Formula	Symmetry	Functional	Computed band gap Eg [eV]
MnV4O5	R-3m	r²SCAN+U	1.8
Cr2WO6	Pbcn	r²SCAN+U	1.4